Nb2V2Si3 [C2/m]
functional: DFT-r2SCAN
ρ: 6.089 g cm⁻³
average nearest-neighbor distance: 2.477 angstrom
unit-cell edge length a: 9.642 angstrom
unit cell dimension b: 3.469 angstrom
lattice parameter c: 6.593 angstrom
β (conventional cell): 113.1 °

C14H12CoN2O10 [P-1], at 4 GPa
functional: mTASK
highest spin magnetic moment among all atomic sites: 2.783 μ_B